Computed values

We ran r2SCAN+rVV10 with HSE06 band edges on Fm-3m BaF2(110) on F-43m YNiSb(100), fit 3 and found that its VBM of BaF2 relative to YNiSb is -6.50 eV and its CBM of BaF2 relative to YNiSb is 1.94 eV.
We ran r2SCAN+rVV10 on I-42d CuInS2(110) on F-43m GaP(110) and found that its work of interfacial separation is 1.68 J/m², its closest atomic contact across the interface is 2.23 angstrom and its interface dipole Δ is -0.00354 eV.
We ran r2SCAN+rVV10 on 1L-molybdenum ditelluride/1L-hafnium nitride chloride and found that its binding energy per unit area is 14.3 meV/Å^2, its interlayer separation is 3.63 angstrom and its interface dipole Δ is 0.110 eV.
We ran r2SCAN+rVV10 with HSE06 band edges on Pm-3m RuAl(100) on Fm-3m MgO(100), fit 2 (remark: this method failed a lab check: a barrier's change between two metals on one substrate) and found that its n-type SBH is 3.12 eV and its p-type SBH is 3.57 eV.
We ran r2SCAN+rVV10 on P21/c Pb2O3(10-1) on Pbam PbZrO3(100), fit 2 and found that its work of interfacial separation is 0.691 J/m², its closest atomic contact across the interface is 2.21 angstrom and its interface dipole Δ is -0.0302 eV.
When Fm-3m Al(100) on Pnma InSbS3(001) is calculated with r2SCAN+rVV10 with HSE06 band edges (remark: this method failed a lab check: a barrier's change between two metals on one substrate), the n-type SBH is 0.710 eV and the p-type SBH is 1.44 eV.
We ran r2SCAN+rVV10 on a cubic cadmium selenide (110)/beryllium sulfide (110) stack and found that its work of interfacial separation is 0.263 J/m², its closest atomic contact across the interface is 2.28 angstrom and its interface dipole Δ is -0.306 eV.
When InSbO4 in I41md is calculated with DFT (r2SCAN), the E_f is -1.68 eV per atom.
When Immm V3B4(112) on P63mc CdSe(10-10) is calculated with r2SCAN+rVV10, the closest atomic contact across the interface is 2.26 angstrom and the interface dipole Δ is 0.300 eV.
We ran r2SCAN+rVV10 with HSE06 band edges on the strontium stannate (010)/orthorhombic calcium stannate (010) heterojunction and found that its VBM of SrSnO3 relative to CaSnO3 is 0.254 eV and its CBM of SrSnO3 relative to CaSnO3 is -0.381 eV.
When Ta2N3F in #4 is calculated with DFT (r2SCAN), the V/N is 11.1 Å3/atom.
We ran r2SCAN+rVV10 on P63/mmc Ti2AlN(0001) on Fm-3m Li3Sb(110), fit 4 and found that its closest atomic contact across the interface is 2.71 angstrom and its interface dipole Δ is 1.52 eV.
When the a-Al2O3–Pt3Os interface is calculated with r2SCAN with HSE06 band edges (remark: a learned potential made the glass; doubtful), the p-type SBH is 3.19 eV.
When a rock-salt niobium nitride (100)/potassium chloride (100) stack is calculated with r2SCAN+rVV10, the closest atomic contact across the interface is 3.03 angstrom and the interface dipole Δ is 1.53 eV.
We ran r2SCAN+rVV10 on Fm-3m Ag(100) on Fm-3m BaS(100) (remark: this method failed a lab check: work of separation) and found that its work of interfacial separation is 0.696 J/m².
When a Ta2Ni(101)/zinc-blende boron nitride (110) stack is calculated with r2SCAN+rVV10 (remark: this method failed a lab check: work of separation), the work of interfacial separation is 2.68 J/m².